DFT results

[rev-vdW-DF2//r²SCAN+rVV10] bare Ru(0001), reaction HfCl4 → HfCl3* + Cl* at a full inhibitor layer of ethanol (bound by EtOH → C2H5O* + ½ H2; 5.7 per nm²), less one molecule per cell,, 1.57 nm² cell (remark: not checked against measurements; the inhibitors move aside, over an unknown barrier): reaction energy with the products still adsorbed, referenced to the separated reactants = -2.62 eV
[r²SCAN+rVV10] amorphous SiO2 with 4.1 OH/nm², full inhibitor layer of 1-hexene (bound by BuCHCH2 + H* → C6H13*), 3.4 molecules per nm² in a 1.45 nm² surface cell (remark: one patch of a glass that a learned potential made; the slab has a lower form; this layer may not form): maximum pinhole diameter after loss of the most weakly bound molecule = 2.1 Å, θ_vdW = 0.95, diameter of the largest pinhole in the layer = 1.4 Å, mean height of the topmost atoms of the molecules above the surface = 5.1 Å
[HSE06 ΔSCF on r²SCAN+rVV10 geometries] bare Si(100), with buckled dimers (p(2×2)), C atom (in C5H7O; bonded to 3 H and C; one of 2 alike) of reacted acetylacetone (enol) (split into C5H7O (on Si) and OH (on Si)), coverage 0.85 per nm² (remark: not checked against measurements; other products may be lower; less sure, as electrons probably drifted into a level that the hole pulls down): C 1s core-level shift with respect to C bound to 3 H and one C in gas-phase acetylacetone, 1.49 Å from its non-hydrogen neighbour = -0.94 eV
[r²SCAN+rVV10] initially bare Mo(100), after adsorbing 1.3 F per nm², 0.79 nm² cell (remark: a rebuilt layer, which a real surface needn't reach; r2SCAN+rVV10's magnetism here may be an artefact): average Bader charge on added F atoms coordinated to 2 Mo = -0.74 e, d(F-Mo), mean for added F bonded to 2 Mo = 2.131 Å
[DFT (r2SCAN)] amorphous InGaZnO4 of low density (5.53 g/cm³), In atom (bonded to 5 O at 2.01 to 2.32 Å), defect-free, quenched sample 4 (remark: such values missed their lab check, which had only other elements; a learned potential made the glass; the sign means little, as η is near 1): ¹¹⁵In nuclear quadrupole coupling constant (C_Q) = 268 MHz, electric-field-gradient (EFG) asymmetry η = 0.92
[DFT (r2SCAN)] InGaZnO4 (R3m) with Ti on 25% of the Ga sites (3.1×10²¹ cm⁻³), crystal with Ga and Zn in separate layers, periodic array of neutral dopants, at the undoped r2SCAN lattice (remark: not checked against measurements): average linear lattice strain if the cell were allowed to relax = 0.584 %, Δc/c upon cell relaxation = 0.575 %, lattice strain perpendicular to the c axis upon cell relaxation = 0.589 %, linear lattice dilation per unit dopant density = 1.91 Å^3, calculated strain-induced band-gap shift (dopant lattice strain only) = -0.067 eV
[DFT (r2SCAN)] 4H-silicon carbide, carbon–arsenic complex (C_Si–As_Si), polytype 4H, defect charge +1, local symmetry C1 (remark: the defect has a further local mode, which wasn't calculated): average distance between the defect C atom and 4 neighboring C atoms = 1.675 Å, total spin moment m_spin = 0 μ_B
[DFT (r2SCAN)] amorphous InGaO_x (In/Ga = 3/1), O atom (neighbours In at 2.08 Å (which has 5 O), In at 2.17 Å (5 O), In at 2.20 Å (6 O), In at 2.43 Å (6 O); 2.42 Å from the defect) at interstitial H (charge -1; as H on metal; nearest metals In at 1.8 Å, In at 1.9 Å, Ga at 2.8 Å, Ga at 3.0 Å and Ga at 3.7 Å) (remark: such values missed their lab check; a learned potential made the glass; usually not the lowest form at this charge): ¹⁷O quadrupolar coupling constant C_Q = 2.98 MHz, electric-field-gradient (EFG) asymmetry η = 0.66
[PBEsol on HSE06 geometries] sinoite (disilicon dinitride oxide), vacant nitrogen site (Va_N), charge 0, spin 1/2, about C1 symmetry, nucleus: O with 2 Si at 1.63 to 1.64 Å, 3.88 Å from the atom with the most spin (remark: a lower, rearranged state exists; the state is in doubt): ¹⁷O Fermi contact term = -28.2 MHz, anisotropic ¹⁷O hyperfine coupling constant b (A∥ = a + 2b) = -2.21 MHz, ¹⁷O CQ = -5.28 MHz, N↑ − N↓ in the atom's Voronoi cell = 0.016 electrons
[DFT (r2SCAN)] H_i point defect near the interface of a-HfO2 on a-InGa3Zn2O8, 1.4 Å inside a-InGa3Zn2O8 from interface 1, coordinated by 1 O (q = +1) or by 1 In and 1 Zn (q = -1), EF = EV of a-InGa3Zn2O8, H2 molecule reference (remark: one site in one model; includes a wider rearrangement of the stack; not checked against measurements): formation energy of the defect with charge q = -1 = 2.98 eV
[r²SCAN+rVV10] aminated monoclinic HfO2(001), with 3.8 bridging NH2 and 3.8 bridging OH per nm², after adsorbing 5.7 HF per nm², 1.05 nm² cell (remark: a rebuilt layer, which a real surface needn't reach; from a provisional projection; the starting surface has a lower form): baseline mean ICOHP per surviving N–Hf back bond, prior to modification, surface N that goes on to bond 1 added H = -4.44 eV, bond-averaged ICOHP for intact back bonds from surface N with 1 added H to neighboring Hf, after modification = -3.02 eV
[transition-state theory on rev-vdW-DF2//r²SCAN+rVV10] amorphous Ta2O5 with 4.7 OH/nm², reaction C2H3O2* + H2 → AcOH + H* at a full inhibitor layer of acetic acid (bound by AcOH + OH* → C2H3O2* + H2O; 3.9 per nm²), 1.27 nm² supercell, gas pressure 10 Pa (remark: r2SCAN+rVV10 missed its lab check on layers' densities and losses; one patch of a glass that a learned potential made; the reference surface relaxed to a lower form; the slab has a lower form): Arrhenius activation energy for reaction from the adsorbed state (250 °C) = 0.86 eV, log10(k/s⁻¹) from the adsorbed state at 250 °C = 1.5, Arrhenius-form activation energy for release of the gaseous product from the surface at 250 °C = 1.01 eV, log10 of the desorption rate constant of the gaseous product in s⁻¹ at 250 °C = 8.1, log10 of the reactive sticking coefficient at 250 °C = -16.6
[ωB97M(2)//PBE0-D3(BJ)] the gas-phase reaction Hf(NEt2)(OMe)3 → Hf(OMe)3 + NEt2 (remark: not checked against measurements): DH_298 (bond dissociation enthalpy) = 375.9 kJ/mol
[r²SCAN+rVV10] acetic acid adsorbed on β-Si3N4(0001) with 6.0 OH and 6.0 NH per nm², molecular adsorption, coverage 0.67 nm⁻² (remark: the surface is metastable, as it has a lower form): minimum H-bond length, surface O-H···O (H···acceptor distance) = 1.71 Å, largest adsorption-induced change in C-O bond length = -0.030 Å, largest adsorption-induced change in O-H bond length = 0.018 Å, largest adsorption-induced change in C-C bond length = -0.008 Å
[ωB97M-V//ωB97X-D3(BJ)] gas-phase dissociation GaMe3(SMe2)⁺ → GaMe2(SMe2)⁺ + CH3 (remark: not checked against measurements): 0 K dissociation energy = 0.42 eV
[ωB97M-V//ωB97X-D3(BJ)] the gas-phase dissociative ionization e⁻ + TeH(iPr) → Te(iPr) + H⁺ + 2 e⁻ (remark: not checked against measurements; a structure keeps a stray imaginary mode): thermodynamic threshold energy at 0 K = 16.14 eV